formula  space group  case  theory  remark  result  lab value
trigonal Cu<sub>2</sub>Zn<sub>3</sub>  P-3m1, trigonal  -  r2SCAN  -  density 7.587 g/cm^3; average nearest-neighbor distance 2.451 Å; lattice parameter along the a axis 4.065 Å; c-axis length 4.943 Å; d<sub>avg</sub> (Zn site to first-shell neighbours) 2.647 Å  -
orthorhombic Al<sub>2</sub>Ga<sub>3</sub>BP<sub>6</sub>  Pmm2, orthorhombic  -  PET-MAD-S 1.6 (machine-learned potential)  -  wavenumber of the lowest-lying optical phonon at the Brillouin zone centre (negative if imaginary) 76.63 cm-1  -
cubic K<sub>2</sub>LiAlH<sub>6</sub>  Fm-3m, cubic  -0.8% biaxial strain in the (001) plane  r2SCAN+D3(BJ)-ATM  -  strain energy 0.285 meV per atom; average in-plane stress (tensile positive) -0.506 GPa  -
Sc6In4GaSn  I4/mmm  -  r2SCAN  -  V/N 21.7 Å^3/atom  -
SnBaF6  Fm-3m  (001)-plane biaxial strain: +0.8%  PET-MAD-S 1.6 (machine-learned potential)  without LO-TO splitting  top zone-centre optical mode 588 cm-1  -
MgCdCo2O4  R3m  -  r2SCAN  not the ground state  V/N 12.8 Å^3/atom  -
Pb3SnSe4  C2/m  -  PBEsol  without LO-TO splitting  top zone-centre optical mode 143 cm-1  -
orthorhombic La<sub>2</sub>NiZn  Amm2, orthorhombic  +1.5% biaxial strain in the (001) plane  MS0  -  near-Fermi-level density of states (DOS, window half-width ≈ 0.2 eV) 0.896 states/eV per atom; ⟨v<sub>F</sub>⟩ 2.502 10⁵ m/s  -
hexagonal ZrV<sub>2</sub>B<sub>6</sub>  P6/mmm, hexagonal  -  r2SCAN  -  electron-phonon resistivity at 300 K 12.2 μΩ-cm  -
gold (Au)  -  +1.5% biaxial strain in the (111) plane  PBEsol  -  ab-plane electron-phonon resistivity at room temperature 2.607 μΩ-cm; c-axis ρ<sub>e</sub>-ph at room temperature 2.380 μΩ-cm; λ<sub>ep</sub> 0.176; electronic MFP λ<sub>e</sub> (T = 300 K) 34.66 nm  unstrained Au (Fm-3m): resistivity 2.2 μΩ cm (bulk value), electron–phonon coupling constant 0.13 (femtosecond pump-probe reflectivity); unstrained Au (fcc, Fm-3m): resistivity 2.35 μΩ cm (293 K)
hexagonal Al<sub>4</sub>SiC<sub>4</sub>  P6<sub>3</sub>mc, hexagonal  +1% uniaxial strain along [1-100]  HSE06  -  wavenumber of the lowest-lying optical phonon at the Brillouin zone centre (negative if imaginary) 84.78 cm-1  -
tetragonal Ti<sub>5</sub>MoCo<sub>4</sub>  P4/mmm, tetragonal  -  vdW-DF-cx  -  calculated VBM–CBM gap 0.00 eV  -
tetragonal VAu<sub>3</sub>  I4/mmm, tetragonal  -  PBEsol  not the ground state; without LO-TO splitting  top zone-centre optical mode 188 cm-1  -
orthorhombic Zn<sub>3</sub>SeTe<sub>2</sub>  Imm2, orthorhombic  -  PBEsol  -  electron effective mass 0.08 m₀  -
tetragonal RbCl<sub>2</sub>  I4/mmm, tetragonal  -  mBEEF  -  formation energy from the elements -1.54 eV/atom  -
monoclinic Y<sub>4</sub>AsP<sub>2</sub>Se  P2/m, monoclinic  +1.5% biaxial strain in the (001) plane, other dimensions held  HSE06  -  calculated VBM–CBM gap 0.00 eV  -
tetragonal YPdCdGe<sub>2</sub>  I-4m2, tetragonal  -  HSE06  -  elastic tensor component C<sub>33</sub> 162.0 GPa; elastic tensor component C<sub>44</sub> 54.44 GPa; Poisson's ratio (Voigt–Reuss–Hill average) 0.297; polycrystalline longitudinal sound velocity 4.539 km s⁻¹; speed of sound (shear waves, polycrystal) 2.438 km s⁻¹; Debye temperature derived from elastic moduli 301.5 K  -
hexagonal ScZr<sub>5</sub>  P-62m, hexagonal  -  PET-OMAD-S (machine-learned potential)  -  G<sub>H</sub> 34.44 GPa; Hill-averaged Young's modulus 90.69 GPa; elastic tensor component C<sub>11</sub> 127.5 GPa; elastic tensor component C<sub>12</sub> 56.77 GPa; elastic tensor component C<sub>13</sub> 56.46 GPa; elastic tensor component C<sub>33</sub> 149.7 GPa  -
orthorhombic WRuAg<sub>2</sub>  Cmcm, orthorhombic  on the lattice of WRuIr2  BLYP  -  calculated VBM–CBM gap 0.00 eV  -
cubic K<sub>3</sub>TeO<sub>4</sub>Cl  P-43m, cubic  -  DD-r2SCANH  -  calculated minimum direct energy gap 7.418 eV  -
rhombohedral SnZrCl<sub>6</sub>  R-3, rhombohedral  +1.6% uniaxial strain along [0001]  HSE06  -  mean strain normal to the load axis -0.609 %  -
rhombohedral MgScSe<sub>2</sub>  R-3m, rhombohedral  -  vdW-DF3-opt2  -  wavenumber of the lowest-lying optical phonon at the Brillouin zone centre (negative if imaginary) 132.3 cm-1  -
orthorhombic MgGa<sub>2</sub>SiN<sub>4</sub>  Pmm2, orthorhombic  -  r2SCAN  -  density 4.646 g/cm^3; average nearest-neighbor distance 1.825 Å; lattice parameter along the a axis 3.119 Å; b 6.444 Å; c-axis length 4.408 Å; mean Si-site bond distance (CN = 4) 1.784 Å  -
BaPtZnIn  R3m  -  HSE06  -  elastic tensor component C<sub>13</sub> 30.91 GPa; elastic tensor component C<sub>33</sub> 65.92 GPa; elastic tensor component C<sub>44</sub> 10.39 GPa; Poisson's ratio (Voigt–Reuss–Hill average) 0.353; polycrystalline longitudinal sound velocity 3.085 km s⁻¹; speed of sound (shear waves, polycrystal) 1.470 km s⁻¹  -